Calculated properties

At the transition-state theory on rev-vdW-DF2//r2SCAN+rVV10 level, the etch step (*Ge)(*GeH)2Ge(OCH3) + H2O(g) → (*Ge)(*GeH)Ge(OCH3)(OH) + *GeH2 (H2O breaking the Ge-Ge chain bond) on (110)-oriented germanium in which every top surface atom carries one H atom (cell area 1.36 nm²) (remark: r2SCAN+rVV10 missed its lab check on barriers) shows a common logarithm of the rate in s⁻¹ per empty site for crossing the barrier from the gas at 1 Torr and 25 °C of -25.8, a common logarithm of the rate in s⁻¹ per empty site for crossing the barrier from the gas at 1 Torr and 250 °C of -13.7, a common logarithm of the rate in s⁻¹ per empty site for crossing the barrier from the gas at 1 Torr and 600 °C of -7.1, a log10 k (k in s⁻¹, reaction from the adsorbed state, 25 °C) of -19.9 and a log10 k (k in s⁻¹, reaction from the adsorbed state, 250 °C) of -6.5.

At the transition-state theory on r2SCAN+rVV10 level, the etch step (*Ge)GeF3 + HF(g) → *GeH + GeF4(g) (HF breaking the last Ge-Ge back bond; once the site has reacted with 2 F2) on Si0.5Ge0.5(100)-(2×1), with one F on each dimer atom (1.22 nm² cell) (remark: this method missed its lab check on barriers; one random arrangement of the alloy) shows a log10 of the pseudo-first-order rate constant in s⁻¹ per free site, from the gas at 1 Torr and 25 °C of -20.7, a log10 of the pseudo-first-order rate constant in s⁻¹ per free site, from the gas at 1 Torr and 250 °C of -10.8, a log10 of the pseudo-first-order rate constant in s⁻¹ per free site, from the gas at 1 Torr and 600 °C of -5.5, a log10 of the surface reaction rate constant in s⁻¹ at 25 °C, from the adsorbed state of -18.5, a log10 of the surface reaction rate constant in s⁻¹ at 250 °C, from the adsorbed state of -5.4 and a log10 of the surface reaction rate constant in s⁻¹ at 600 °C, from the adsorbed state of 1.6.

According to transition-state theory on rev-vdW-DF2//r2SCAN+rVV10, the reaction O-SiH2(NEt2)* + O3 → O-SiH2(NEtCHMe-OOOH)* (oxidant's insertion; following O-H* + SiH2(NEt2)2 → O-SiH2(NEt2)* + HNEt2; the grafted Si is bonded to one O of the surface) on α-cristobalite SiO2(101) with 4.9 single silanols per nm² (1.63 nm² cell) (remark: not checked against measurements; one determinant describes ozone poorly; other bonds change too) has a lg(r/s⁻¹) per free surface site, gas → TS, 1 Torr, 200 °C of 4.7, a lg(r/s⁻¹) per free surface site, gas → TS, 1 Torr, 300 °C of 4.1 and a lg(r/s⁻¹) per free surface site, gas → TS, 1 Torr, 400 °C of 3.7.

According to transition-state theory on ωB97M-V//r2SCAN+rVV10, the reaction AsH3(g) + Cl* → AsH2* + HCl(g) (exchange with a surface group; the molecule's H atom bonds to the surface group's Cl atom, and the rest of the molecule stays on the surface) at a surface In atom on otherwise clean (110)-oriented InSb surface (H adsorbed on a neighbouring Sb atom, 1.80 nm² slab cell) (remark: not checked against measurements; a higher saddle may lie on the way; the barrier may be largely the molecule's release from another site) has a lg(r/s⁻¹) per free surface site, gas → TS, 1 Torr, 300 °C of -10.4, a lg(r/s⁻¹) per free surface site, gas → TS, 1 Torr, 400 °C of -8.4, a lg(r/s⁻¹) per free surface site, gas → TS, 1 Torr, 500 °C of -6.9, a log10 of the surface reaction rate constant in s⁻¹, starting from the adsorbed state, at 300 °C of -6.0, a log10 of the surface reaction rate constant in s⁻¹, starting from the adsorbed state, at 400 °C of -3.2 and a log10 of the surface reaction rate constant in s⁻¹, starting from the adsorbed state, at 500 °C of -1.1.

At the transition-state theory on r2SCAN+rVV10 level, the etch step CH3F(g) → CH3 (on 1 O) + F (on 2 Ga), with the surface's Ga-O parted (CH3F breaking its C-F bond) on β-Ga2O3(010) surface without terminating groups (cell area 1.37 nm²) (remark: not checked against measurements; the surface is metastable, as it has a lower form) shows a common logarithm of the rate in s⁻¹ per empty site for crossing the barrier from the gas at 1 Torr and 250 °C of -3.7, a common logarithm of the rate in s⁻¹ per empty site for crossing the barrier from the gas at 1 Torr and 600 °C of -1.3, a log10 k (k in s⁻¹, reaction from the adsorbed state, 25 °C) of -11.2, a log10 k (k in s⁻¹, reaction from the adsorbed state, 250 °C) of -1.3 and a log10 k (k in s⁻¹, reaction from the adsorbed state, 600 °C) of 4.1.

At the transition-state theory on HSE06-D3(BJ)//r2SCAN+rVV10 level, the ligand transfer F* + SiCl2(CH3)2 → Cl* + SiFCl(CH3)2, which hands Cl to a top Pb atom (originally bonded to 7 F) on (111)-oriented β-PbF2 surface (1.35 nm² supercell) (remark: r2SCAN+rVV10 missed its lab check on barriers; a barrierless path may exist; a lower path may exist) shows a log10 of the pseudo-first-order rate constant in s⁻¹ per free site, from the gas at 1 Torr and 150 °C of 2.7, a log10 of the pseudo-first-order rate constant in s⁻¹ per free site, from the gas at 1 Torr and 250 °C of 2.2, a log10 of the pseudo-first-order rate constant in s⁻¹ per free site, from the gas at 1 Torr and 350 °C of 2.0, a log₁₀ k at 150 °C (k in s⁻¹, from the initial state) of 8.7, a log₁₀ k at 250 °C (k in s⁻¹, from the initial state) of 9.3 and a log₁₀ k at 350 °C (k in s⁻¹, from the initial state) of 9.7.

According to transition-state theory on HSE06-D3(BJ)//r2SCAN+rVV10, the etch step HCl(g) → Cl (on 1 Al) + H (on 1 O), with the surface's O-Al and O-Al parted (HCl splitting its H-Cl bond, starting over Al and O) on non-crystalline Al2O3 bearing 7.2 fluorine atoms per nm² (cell area 1.11 nm²) (remark: not checked against measurements; a lower path may exist; a surface atom is also pulled from its site; one patch of a glass that a learned potential made; the surface is metastable, as it has a lower form) has a common logarithm of the rate in s⁻¹ per empty site for crossing the barrier from the gas at 1 Torr and 250 °C of 4.8, a common logarithm of the rate in s⁻¹ per empty site for crossing the barrier from the gas at 1 Torr and 600 °C of 4.0, a log10 k (k in s⁻¹, reaction from the adsorbed state, 25 °C) of 6.1, a log10 k (k in s⁻¹, reaction from the adsorbed state, 250 °C) of 9.1 and a log10 k (k in s⁻¹, reaction from the adsorbed state, 600 °C) of 10.7.

According to transition-state theory on r2SCAN+rVV10, the reaction H2O → OH* + H* (dissociative adsorption) on uncovered monoclinic WO3(001) (1.08 nm² supercell) (remark: this method missed its lab check on barriers) has a lg(r/s⁻¹) per free surface site, gas → TS, 1 Torr, 300 °C of 1.8, a lg(r/s⁻¹) per free surface site, gas → TS, 1 Torr, 400 °C of 1.8, a log10 of the surface reaction rate constant in s⁻¹, starting from the adsorbed state, at 100 °C of -2.4, a log10 of the surface reaction rate constant in s⁻¹, starting from the adsorbed state, at 200 °C of 0.7, a log10 of the surface reaction rate constant in s⁻¹, starting from the adsorbed state, at 300 °C of 2.8 and a log10 of the surface reaction rate constant in s⁻¹, starting from the adsorbed state, at 400 °C of 4.2.

According to transition-state theory on rev-vdW-DF2//r2SCAN+rVV10, the reaction N-SiCl3* + NH2 → N-SiCl2(NH2)* + Cl (ligand's substitution by a radical; following N-H* + SiCl4 → N-SiCl3* + HCl; the grafted Si is bonded to one NH of the surface) on β-Si3N4(0001) terminated with 6.0 NH2 and 6.0 NH groups per nm² (1.50 nm² supercell) (remark: not checked against measurements; the products lie above the transition state) has a lg(r/s⁻¹) per free surface site, gas → TS, 1 Torr, 200 °C of 1.2, a lg(r/s⁻¹) per free surface site, gas → TS, 1 Torr, 300 °C of 1.4, a lg(r/s⁻¹) per free surface site, gas → TS, 1 Torr, 400 °C of 1.6, a log10 k (s⁻¹) for barrier crossing from the initial state of the path, 100 °C of 6.5, a log10 k (s⁻¹) for barrier crossing from the initial state of the path, 200 °C of 7.5 and a log10 k (s⁻¹) for barrier crossing from the initial state of the path, 300 °C of 8.1.

At the transition-state theory on r2SCAN+rVV10 level, the reaction N-TiBr3* + NH3 → N-TiBr2(NH2)* + HBr (co-reactant's ligand exchange; following N-H* + TiBr4 → N-TiBr3* + HBr; the grafted Ti is bonded to one N and two NH of the surface) on TiN(111) capped by a complete NH layer occupying the next N layer's sites (0.93 nm² supercell) (remark: this method missed its lab check on barriers; a higher saddle may lie on the way; a lower path may exist; the products lie above the transition state) shows a lg(r/s⁻¹) per free surface site, gas → TS, 1 Torr, 100 °C of -10.1, a lg(r/s⁻¹) per free surface site, gas → TS, 1 Torr, 200 °C of -7.4, a lg(r/s⁻¹) per free surface site, gas → TS, 1 Torr, 300 °C of -5.6, a lg(r/s⁻¹) per free surface site, gas → TS, 1 Torr, 400 °C of -4.3, a log10 of the surface reaction rate constant in s⁻¹, starting from the adsorbed state, at 100 °C of -8.8 and a log10 of the surface reaction rate constant in s⁻¹, starting from the adsorbed state, at 200 °C of -4.4.

According to transition-state theory on RPBE//r2SCAN+rVV10, the reaction CH3(g) + H* → CH4(g) (abstraction by a radical) at a surface N adatom on H-covered InN(0001)-2×2 with N adatoms (1.30 nm² cell) (remark: r2SCAN+rVV10 missed its lab check on barriers; a higher saddle may lie on the way; the barrier may be largely the molecule's release from another site) has a lg(r/s⁻¹) per free surface site, gas → TS, 1 Torr, 400 °C of 1.6, a lg(r/s⁻¹) per free surface site, gas → TS, 1 Torr, 550 °C of 2.1 and a lg(r/s⁻¹) per free surface site, gas → TS, 1 Torr, 700 °C of 2.4.

At the transition-state theory on r2SCAN+rVV10 level, the reaction H2S(g) → SH* + H* (dissociative adsorption; SH goes to the Ga atom and H to the Sb atom) at two bonded surface atoms (bare Ga and bare Sb) on GaSb(110) surface without adsorbates (1.58 nm² supercell) (remark: this method missed its lab check on barriers) shows a lg(r/s⁻¹) per free surface site, gas → TS, 1 Torr, 400 °C of 0.3, a lg(r/s⁻¹) per free surface site, gas → TS, 1 Torr, 550 °C of 0.7, a lg(r/s⁻¹) per free surface site, gas → TS, 1 Torr, 700 °C of 1.0, a log10 of the surface reaction rate constant in s⁻¹, starting from the adsorbed state, at 400 °C of 5.5, a log10 of the surface reaction rate constant in s⁻¹, starting from the adsorbed state, at 550 °C of 6.9 and a log10 of the surface reaction rate constant in s⁻¹, starting from the adsorbed state, at 700 °C of 7.8.

According to transition-state theory on HSE06-D3(BJ)//r2SCAN+rVV10, the etch step O3(g) → O (on 1 S) + O2 (near the surface, with no covalent bond to it) (O3 breaking its O-O bond) on monolayer WS2 (1.39 nm² cell) (remark: not checked against measurements; a spin crossing wasn't calculated) has a log10 of the pseudo-first-order rate constant in s⁻¹ per free site, from the gas at 1 Torr and 25 °C of -11.2, a log10 of the pseudo-first-order rate constant in s⁻¹ per free site, from the gas at 1 Torr and 250 °C of -5.1 and a log10 of the pseudo-first-order rate constant in s⁻¹ per free site, from the gas at 1 Torr and 600 °C of -1.7.

According to transition-state theory on rev-vdW-DF2//r2SCAN+rVV10, the reaction WF6 → WF5* + F* (dissociative adsorption) on pristine Pt(111) surface (1.07 nm² supercell) (remark: r2SCAN+rVV10 missed its lab check on barriers; a higher saddle may lie on the way; its electronic state is in doubt) has a lg(r/s⁻¹) per free surface site, gas → TS, 1 Torr, 100 °C of -12.2, a lg(r/s⁻¹) per free surface site, gas → TS, 1 Torr, 200 °C of -9.3, a lg(r/s⁻¹) per free surface site, gas → TS, 1 Torr, 300 °C of -7.3, a lg(r/s⁻¹) per free surface site, gas → TS, 1 Torr, 400 °C of -5.9, a log10 of the surface reaction rate constant in s⁻¹, starting from the adsorbed state, at 100 °C of -4.2 and a log10 of the surface reaction rate constant in s⁻¹, starting from the adsorbed state, at 200 °C of -0.8.

According to transition-state theory on HSE06-D3(BJ)//r2SCAN+rVV10, the reaction GeH4(g) → GeH3* + H* (dissociative adsorption; GeH3 goes to the N atom and H to the Ga atom) at two top atoms that face each other across a trough (bare Ga and bare N) on GaN(10-10) surface without adsorbates (1.32 nm² supercell) (remark: r2SCAN+rVV10 missed its lab check on barriers) has a lg(r/s⁻¹) per free surface site, gas → TS, 1 Torr, 700 °C of 3.8, a lg(r/s⁻¹) per free surface site, gas → TS, 1 Torr, 900 °C of 3.7, a lg(r/s⁻¹) per free surface site, gas → TS, 1 Torr, 1100 °C of 3.6, a log10 of the surface reaction rate constant in s⁻¹, starting from the adsorbed state, at 700 °C of 10.5, a log10 of the surface reaction rate constant in s⁻¹, starting from the adsorbed state, at 900 °C of 10.7 and a log10 of the surface reaction rate constant in s⁻¹, starting from the adsorbed state, at 1100 °C of 10.9.

At the transition-state theory on r2SCAN+rVV10 level, the etch step *Ga + *AsH2 + HCl(g) → *Ga-Cl + AsH3(g) (HCl turning AsH2 into AsH3, with its Cl going to Ga; once the site has reacted with 2 HCl) on bare (110) surface of In0.5Ga0.5As (cell area 1.46 nm²) (remark: not checked against measurements; a barrierless path may exist; a lower path may exist; the alloy is an ordered stand-in) shows a common logarithm of the rate in s⁻¹ per empty site for crossing the barrier from the gas at 1 Torr and 25 °C of 1.0, a common logarithm of the rate in s⁻¹ per empty site for crossing the barrier from the gas at 1 Torr and 250 °C of 1.9, a common logarithm of the rate in s⁻¹ per empty site for crossing the barrier from the gas at 1 Torr and 600 °C of 2.5, a log10 k (k in s⁻¹, reaction from the adsorbed state, 25 °C) of 1.2, a log10 k (k in s⁻¹, reaction from the adsorbed state, 250 °C) of 6.4 and a log10 k (k in s⁻¹, reaction from the adsorbed state, 600 °C) of 9.1.

At the transition-state theory on RPBE//r2SCAN+rVV10 level, the etch step *HfF5 + HF(g) → *HfF5-F + H (on 1 O) (HF splitting its H-F bond) on a-HfO2 with an areal fluorine density of 6.7×10¹⁴ cm⁻² (at a site where one Hf atom starts bonded to F at 1.89, F at 2.06, F at 2.09, F at 2.15, F at 2.16, O at 1.96 Å, 1.19 nm² cell) (remark: not checked against measurements; one patch of a glass that a learned potential made; one site of one small amorphous model; the surface is metastable, as it has a lower form) shows a log10 of the pseudo-first-order rate constant in s⁻¹ per free site, from the gas at 1 Torr and 25 °C of -1.4, a log10 of the pseudo-first-order rate constant in s⁻¹ per free site, from the gas at 1 Torr and 250 °C of 0.1, a log10 of the pseudo-first-order rate constant in s⁻¹ per free site, from the gas at 1 Torr and 600 °C of 1.0 and a log10 of the surface reaction rate constant in s⁻¹ at 25 °C, from the adsorbed state of 6.7.

According to transition-state theory on rev-vdW-DF2//r2SCAN+rVV10, the reaction O-Zr(NMe2)3* + H2O → O-Zr(NMe2)2(OH)* + HNMe2 (co-reactant's ligand exchange; following O-H* + Zr(NMe2)4 → O-Zr(NMe2)3* + HNMe2; the grafted Zr is bonded to two O and one OH of the surface) on monoclinic ZrO2(001) hydroxylated to 7.5 bridging OH/nm² (cell area 1.07 nm²) (remark: r2SCAN+rVV10 missed its lab check on barriers; a higher saddle may lie on the way; a lower path may exist; the barrier may be largely the molecule's release from another site) has a log_10 r for barrier crossing from the gas phase (r in s⁻¹ per unoccupied site, p = 1 Torr, T = 100 °C) of 3.8, a log_10 r for barrier crossing from the gas phase (r in s⁻¹ per unoccupied site, p = 1 Torr, T = 200 °C) of 3.3, a log_10 r for barrier crossing from the gas phase (r in s⁻¹ per unoccupied site, p = 1 Torr, T = 300 °C) of 3.1, a log_10 r for barrier crossing from the gas phase (r in s⁻¹ per unoccupied site, p = 1 Torr, T = 400 °C) of 2.9, a base-10 logarithm of the forward reaction rate constant (s⁻¹) from the adsorbed complex at 100 °C of 4.4 and a base-10 logarithm of the forward reaction rate constant (s⁻¹) from the adsorbed complex at 200 °C of 6.1.

At the transition-state theory on RPBE//r2SCAN+rVV10 level, the reaction O-Y(MeCp)2* + H2O → O-Y(MeCp)(OH)* + MeCpH (co-reactant's ligand exchange; following O-H* + Y(MeCp)3 → O-Y(MeCp)2* + MeCpH; the grafted Y is bonded to one O and one OH of the surface) on hydroxylated bixbyite Y2O3(111), with 3.1 bridging OH per nm² (1.94 nm² cell) (remark: r2SCAN+rVV10 missed its lab check on barriers; the barrier may be largely the molecule's release from another site) shows a lg(r/s⁻¹) per free surface site, gas → TS, 1 Torr, 200 °C of -0.8, a lg(r/s⁻¹) per free surface site, gas → TS, 1 Torr, 300 °C of -0.3, a lg(r/s⁻¹) per free surface site, gas → TS, 1 Torr, 400 °C of 0.1, a log10 of the surface reaction rate constant in s⁻¹, starting from the adsorbed state, at 100 °C of 3.6, a log10 of the surface reaction rate constant in s⁻¹, starting from the adsorbed state, at 200 °C of 5.6 and a log10 of the surface reaction rate constant in s⁻¹, starting from the adsorbed state, at 300 °C of 6.9.

According to transition-state theory on rev-vdW-DF2//r2SCAN+rVV10, the ligand transfer F* + BCl3 → Cl* + BFCl2, which hands Cl to the added Al atom (originally bonded to 5 F; already with 1 Cl in place of as many F) on α-AlF3(01-12) decorated with a single added AlF3 unit (1.92 nm² supercell) (remark: r2SCAN+rVV10 missed its lab check on barriers; a higher saddle may lie on the way; the barrier may be largely the molecule's release from another site; the saddle may be that of another motion) has a log10 of the pseudo-first-order rate constant in s⁻¹ per free site, from the gas at 1 Torr and 150 °C of -4.4, a log10 of the pseudo-first-order rate constant in s⁻¹ per free site, from the gas at 1 Torr and 250 °C of -3.3, a log10 of the pseudo-first-order rate constant in s⁻¹ per free site, from the gas at 1 Torr and 350 °C of -2.4, a log10 of the surface reaction rate constant in s⁻¹ at 150 °C, from the adsorbed state of -1.2, a log10 of the surface reaction rate constant in s⁻¹ at 250 °C, from the adsorbed state of 1.7 and a log10 of the surface reaction rate constant in s⁻¹ at 350 °C, from the adsorbed state of 3.6.

According to transition-state theory on r2SCAN+rVV10, the ligand transfer F* + CCl4 → Cl* + CFCl3, which hands Cl to a top Hf atom (originally bonded to 6 F) on amorphous HfF4 (1.39 nm² supercell) (remark: this method missed its lab check on barriers; one site of one small amorphous model; the saddle may be that of another motion) has a log10 of the pseudo-first-order rate constant in s⁻¹ per free site, from the gas at 1 Torr and 150 °C of 0.5, a log10 of the pseudo-first-order rate constant in s⁻¹ per free site, from the gas at 1 Torr and 250 °C of 0.7, a log10 of the pseudo-first-order rate constant in s⁻¹ per free site, from the gas at 1 Torr and 350 °C of 0.8, a log10 of the surface reaction rate constant in s⁻¹ at 150 °C, from the adsorbed state of 6.3, a log10 of the surface reaction rate constant in s⁻¹ at 250 °C, from the adsorbed state of 7.4 and a log10 of the surface reaction rate constant in s⁻¹ at 350 °C, from the adsorbed state of 8.2.

According to transition-state theory on RPBE//r2SCAN+rVV10, the etch step (*C)3Si(OH) + H2O(g) → (*C)2Si(OH)2 + *CH (H2O breaking the Si-C back bond) on 4H-SiC(0001), with one H on each top Si atom (0.98 nm² cell) (remark: r2SCAN+rVV10 missed its lab check on barriers; on the hexagonally stacked one of this polytype's two terraces) has a common logarithm of the rate in s⁻¹ per empty site for crossing the barrier from the gas at 1 Torr and 25 °C of -54.8, a common logarithm of the rate in s⁻¹ per empty site for crossing the barrier from the gas at 1 Torr and 250 °C of -30.7 and a common logarithm of the rate in s⁻¹ per empty site for crossing the barrier from the gas at 1 Torr and 600 °C of -17.7.

At the transition-state theory on rev-vdW-DF2//r2SCAN+rVV10 level, the ligand transfer F* + BBr3 → Br* + BFBr2, which hands Br to a top Li atom (originally bonded to 5 F) on LiF(100) (1.18 nm² supercell) (remark: r2SCAN+rVV10 missed its lab check on barriers; a lower path may exist; the saddle may be that of another motion) shows a log10 of the pseudo-first-order rate constant in s⁻¹ per free site, from the gas at 1 Torr and 150 °C of 2.9, a log10 of the pseudo-first-order rate constant in s⁻¹ per free site, from the gas at 1 Torr and 250 °C of 2.6, a log10 of the pseudo-first-order rate constant in s⁻¹ per free site, from the gas at 1 Torr and 350 °C of 2.5, a log10 of the surface reaction rate constant in s⁻¹ at 150 °C, from the adsorbed state of 7.0, a log10 of the surface reaction rate constant in s⁻¹ at 250 °C, from the adsorbed state of 8.0 and a log10 of the surface reaction rate constant in s⁻¹ at 350 °C, from the adsorbed state of 8.7.

According to transition-state theory on RPBE//r2SCAN+rVV10, the etch step NF3(g) → F (on 1 Mg) + NF2 (on 3 Mg and 1 O), with the surface's O-Mg and Mg-O parted (NF3 breaking its N-F bond) on bare (100) surface of MgO (cell area 1.41 nm²) (remark: not checked against measurements) has a common logarithm of the rate in s⁻¹ per empty site for crossing the barrier from the gas at 1 Torr and 25 °C of -19.1, a common logarithm of the rate in s⁻¹ per empty site for crossing the barrier from the gas at 1 Torr and 250 °C of -9.9 and a common logarithm of the rate in s⁻¹ per empty site for crossing the barrier from the gas at 1 Torr and 600 °C of -4.8.

At the transition-state theory on RPBE//r2SCAN+rVV10 level, the ligand transfer F* + B(CH3)3 → CH3* + BF(CH3)2, which hands CH3 to the added Zr atom (originally bonded to 6 F) on β-ZrF4(100) with one extra ZrF4 unit (1.54 nm² supercell) (remark: r2SCAN+rVV10 missed its lab check on barriers; a lower path may exist) shows a log10 of the pseudo-first-order rate constant in s⁻¹ per free site, from the gas at 1 Torr and 150 °C of -14.6, a log10 of the pseudo-first-order rate constant in s⁻¹ per free site, from the gas at 1 Torr and 250 °C of -12.0 and a log10 of the pseudo-first-order rate constant in s⁻¹ per free site, from the gas at 1 Torr and 350 °C of -10.2.

At the transition-state theory on r2SCAN+rVV10 level, the etch step (*Si)GeI3 + H2O(g) → *SiH + GeI3(OH)(g) (H2O breaking the last Ge-Si back bond) on (111)-oriented silicon in which every top surface atom carries one H atom (cell area 1.15 nm²) (remark: this method missed its lab check on barriers; a lower path may exist; a structure isn't fully relaxed) shows a common logarithm of the rate in s⁻¹ per empty site for crossing the barrier from the gas at 1 Torr and 25 °C of -30.4, a common logarithm of the rate in s⁻¹ per empty site for crossing the barrier from the gas at 1 Torr and 250 °C of -16.2, a common logarithm of the rate in s⁻¹ per empty site for crossing the barrier from the gas at 1 Torr and 600 °C of -8.5, a log10 k (k in s⁻¹, reaction from the adsorbed state, 25 °C) of -25.7, a log10 k (k in s⁻¹, reaction from the adsorbed state, 250 °C) of -10.0 and a log10 k (k in s⁻¹, reaction from the adsorbed state, 600 °C) of -1.7.

According to transition-state theory on rev-vdW-DF2//r2SCAN+rVV10, the ligand transfer F* + BCl3 → Cl* + BFCl2, which hands Cl to a top Hf atom (originally bonded to 6 F) on amorphous HfOF2 (1.39 nm² supercell) (remark: r2SCAN+rVV10 missed its lab check on barriers; a lower path may exist; one site of one small amorphous model; the barrier may be largely the molecule's release from another site) has a log10 of the pseudo-first-order rate constant in s⁻¹ per free site, from the gas at 1 Torr and 150 °C of 0.3, a log10 of the pseudo-first-order rate constant in s⁻¹ per free site, from the gas at 1 Torr and 250 °C of 0.5, a log10 of the pseudo-first-order rate constant in s⁻¹ per free site, from the gas at 1 Torr and 350 °C of 0.6, a log10 of the surface reaction rate constant in s⁻¹ at 150 °C, from the adsorbed state of 7.8, a log10 of the surface reaction rate constant in s⁻¹ at 250 °C, from the adsorbed state of 8.8 and a log10 of the surface reaction rate constant in s⁻¹ at 350 °C, from the adsorbed state of 9.4.